Computed values

According to optB88-vdW, CoNiAuAgSn4 (space group Cm) has an electronic DOS in a window of about ±0.2 eV centered on the Fermi energy of 0.571 states/eV per atom.
At the r²SCAN-L level, Ba2In2P2O (space group I4/mmm) shows an electronic DOS in a window of about ±0.2 eV centered on the Fermi energy of 0.501 states/eV per atom.
At the optB88-vdW level, YLu2Au3 (space group P4/mmm) (on the lattice of YSc2Au3) shows an electronic DOS in a window of about ±0.2 eV centered on the Fermi energy of 0.504 states/eV per atom.
At the SCAN+rVV10 level, Sc6PtTe2 (space group P-62m) shows an electronic DOS in a window of about ±0.2 eV centered on the Fermi energy of 1.153 states/eV per atom.